Simulation summary

[DFT-r2SCAN] LiMg3La2Pd4 [C222]: average bond length from Li to its 8 closest atoms = 2.805 angstrom
[DFT-r2SCAN] Sc6Pd3Li2Ag [Immm]: average bond length from Li to its 8 closest atoms = 2.892 angstrom